SnCdSeTe (R3m, no. 160) (on the lattice of SnGeSeTe) was studied in rev-vdW-DF2, where its avg. NN distance rNN equals 2.962 Å and its mean distance d_avg of the 6 nearest atoms from the Cd site equals 2.967 Å.
Within optB86b-vdW, HfTaSi4 (F222) is found to have a density of states N(E) averaged over approximately EF ± 0.2 eV of 0.229 states/eV per atom.
AgInS2 (Ama2) was studied in revTPSS (remark: doubtful: it includes the strain energy of another functional's geometry), where its E_f equals -0.29 eV atom⁻¹.
Rb2AgMnF6 (Fm-3m, no. 225) was studied in DFT-PBEsol, where its density of states N(E) averaged over approximately EF ± 0.2 eV equals 0.210 states/eV per atom, its spin polarization around the Fermi energy equals 100 % and its max. atomic spin moment ms equals 3.740 μ_B.
Within rSCAN, a sheet of VWS2Se2 is found to have a density of states N(E) averaged over approximately EF ± 0.2 eV of 0.575 states/eV per atom.
Within revTPSS, CoPt3Si4 (I4mm) is found to have a density of states N(E) averaged over approximately EF ± 0.2 eV of 0.185 states/eV per atom.
Within DFT-PBEsol, HfZrO4 (P-4m2) (+3.6% uniaxial strain along [001]) is found to have a mean atomic volume of 11.3 Å^3/atom.
Within HSEsol, TiGe (F-43m) is found to have a calculated minimum direct energy gap of 0.698 eV.
Within DFT-r2SCAN, TaWAs2 (Pmm2, no. 25) (-3.6% biaxial strain in the (100) plane, other dimensions held) is found to have a lowest zone-center optical phonon frequency (negative if imaginary) of 76.91 cm⁻¹.
Within PW91, Mn2STe (P3m1, no. 156) (on the lattice of Cd2STe) is found to have a mean Fermi velocity ⟨vF⟩ of 1.411 10⁵ m/s and a max. atomic spin moment ms of 4.367 μ_B.
δ-VN was studied in HSEsol, where its calculated E_gap equals 0.00 eV. Measurements on it find a band gap of 0 eV (NaCl type, a metal, no gap).
Within DFT (LDA), mitrofanovite Pt3Te4 (+3% biaxial strain in the (0001) plane) is found to have a density of states N(E) averaged over approximately EF ± 0.2 eV of 0.359 states/eV per atom.
Within LAK, Pb2SbTaS6 (C2/m) (remark: doubtful: it includes the strain energy of another functional's geometry) is found to have an E_f of -0.69 eV atom⁻¹.
PtAuHg2Ge2 (R-3m) was studied in SevenNet-l3i5 (machine-learned potential), where its mean atomic volume equals 22.8 Å^3/atom.
Within DFT (LDA), KNaMnF4 (Amm2, no. 38) is found to have a magnetization M of 0.00 μB per atom.
PrLaAl2Si2 (Imm2) was studied in PET-OMat-S (machine-learned potential), where its K0 equals 80 GPa.
FeCoB2 (Pmn21, no. 31) (+1.5% biaxial strain in the (010) plane) was studied in DFT-PBEsol, where its largest Co–ligand distance in the first coordination shell equals 2.128 Å and its strain component in the direction normal to (010) equals -1.721 %.
Ca2ZnP2 (I4/mmm, no. 139) was studied in DFT-PBEsol, where its lowest zone-center optical phonon frequency (negative if imaginary) equals 64.52 cm⁻¹.
Within DFT-HSE06, Ga3AlAs3Sb (P3m1) (+2.4% biaxial strain in the (10-10) plane, other dimensions held) (remark: doubtful: the step to a band edge, which was taken from another method's bands, may not hold here) is found to have a calculated E_gap of 0.00 eV.
FeCr2Se4 (Fd-3m) was studied in DFT-HSE06 (remark: doubtful: the cell's symmetry or starting geometry may have kept it from a lower structure), where its calculated E_gap equals 0.00 eV.
InCuH2O2 (P-4m2, no. 115) (at 4 GPa) was studied in BLYP, where its calculated E_gap equals 0.00 eV.
Within rSCAN, alpha-W is found to have a density of states N(E) averaged over approximately EF ± 0.2 eV of 0.447 states/eV per atom and a mean Fermi velocity ⟨vF⟩ of 8.508 10⁵ m/s.
Within DFT-r2SCAN, Ba2ZrTiO6 (P4/mmm, no. 123) (+3% uniaxial strain along [110], other dimensions held) is found to have an E_strained − E_unstrained of 10.81 meV atom⁻¹ and an applied uniaxial stress (σ > 0 for tension) of 8.593 GPa.
In2Al2BN5 (R3m, no. 160) (at 3 GPa) was studied in DFT-PBE, where its volumetric change equals -1.795 %.
Au3TaSe3S (R3m, no. 160) was studied in SevenNet-l3i5 (machine-learned potential), where its E_f equals -0.39 eV atom⁻¹.
Within SevenNet-0 (machine-learned potential), Rb3NbO8 (I-42m, no. 121) is found to have an E_f of -1.39 eV atom⁻¹.
Within DFT-PBEsol, RuCoSi2 (P21, no. 4) (remark: doubtful: the average over energy may be far from the value at the Fermi level itself, and can even change the other way) is found to have a density of states N(E) averaged over approximately EF ± 0.2 eV of 0.598 states/eV per atom and a spin polarization around the Fermi energy of -12.57 %.
NbW3S7Se (Pm, no. 6) (+1.5% uniaxial strain along [010], other dimensions held) was studied in vdW-DF2 (remark: doubtful), where its density of states N(E) averaged over approximately EF ± 0.4 eV equals 0.234 states/eV per atom.
Within DFT-PBEsol, PdVGeSi (Pm) is found to have a density of states N(E) averaged over approximately EF ± 0.2 eV of 0.566 states/eV per atom.
Within DFT-PBEsol, SiGeO4 (Cmmm, no. 65) is found to have a polycrystalline shear modulus in the Voigt-Reuss-Hill approximation of 166.6 GPa, a Hill-averaged Young's modulus of 414.3 GPa, a Poisson's ratio (Hill) of 0.244, an isotropic aggregate VP of 9.687 km/s and a transverse acoustic velocity vT in polycrystalline form of 5.638 km/s.
Within MACE-MPA-0 (machine-learned potential), a 2D form of Bi4Te3Se3 (+2.25% biaxial strain in its plane) is found to have an E_strained − E_unstrained of 6.840 meV atom⁻¹ and an average in-plane stress (tensile positive) of 1.437 N/m.
Within DFT (LDA), AgCu2Ga (P4/mmm, no. 123) (+1% biaxial strain in the (001) plane) is found to have a density of states N(E) averaged over approximately EF ± 0.2 eV of 0.275 states/eV per atom and a mean Fermi velocity ⟨vF⟩ of 10.51 10⁵ m/s.